Computed values

| formula | symmetry | system | theory | result |
|---|---|---|---|---|
| RuSeTe | P21/c | (100) surface, 12.3 Å film | optB86b-vdW | VBM depth below vacuum 4.80 eV |
| Sn3GeO8 | Immm, No. 71 | - | HSEsol | calculated electronic band gap 2.84 eV |